Simulation summary

We ran PBE on V substituting for Ta (site 3 of 3) in TaNbO5 [P1] (1 in 6) and found that its theoretical maximum bandgap in the neighbourhood of the Fermi energy is 2.465 eV and its theoretical E_gap (HOMO-LUMO) is 2.465 eV.

When a neutral indium-on-lithium antisite (next to 4 In and 4 Li) in Li2NiIn [F-43m] (32-atom cell, from the pure elements) is calculated with PBE (remark: doubtful: it includes the strain energy of another functional's geometry), the ΔEf is 0.82 eV.

When ordered Al0.25In0.75 [Pm-3m] is calculated with PBE, the volume is 25.1 Å^3/atom.

When a neutral titanium monovacancy (site 2 of 2) in HfNbTi2O8 [Cmm2] (24-atom cell, from the pure elements) is calculated with MACE-MPA-0 (machine-learned potential), the ΔEf is 8.83 eV.

When Co substituting for Ru in RuAl2 [Fddd] (1 in 8) is calculated with PBE, the lattice constant a is 4.727 Å, the unit-cell parameter b is 8.032 Å, the cell length c is 8.823 Å, the average distance from the impurity site to the 10 nearest atoms is 2.639 Å and the relative change in volume per atom is -0.618 %.

When a bismuth-for-germanium substitution (site 3 of 3) in SnSi4C2Ge3 [Cm] (1 in 9) is calculated with GFN1-xTB (tight binding), the near-Fermi-level density of states (DOS, window half-width ≈ 0.4 eV) is 0.131 states/eV per atom.

When a neutral aluminum-on-antimony antisite in Al3As2Sb [I-4m2] (54-atom cell, from the pure elements) is calculated with r2SCAN (remark: doubtful), the ΔEf is 2.54 eV.

When chalcopyrite BeSiAs2 [I-42d] is calculated with HSE06@PBE, the theoretical minimum vertical band gap is 1.660 eV.

When a 2D slab of NbWTe2S2 is calculated with PBEsol (remark: doubtful), the near-Fermi-level density of states (DOS, window half-width ≈ 0.4 eV) is 0.514 states/eV per atom.

When a palladium-for-cobalt substitution in YCo2B2 [I4/mmm] (1 in 10) is calculated with PBEsol, the near-Fermi-level density of states (DOS, window half-width ≈ 0.4 eV) is 0.381 states/eV per atom.

When P substituting for S (next to 1 Nb and 2 W) in a sheet of NbWS4 (12.5% P) is calculated with PBE (remark: doubtful), the E_vac − EF is 5.81 eV.

When ThGaSi [I-4m2] is calculated with PBEsol, the compression modulus is 109 GPa.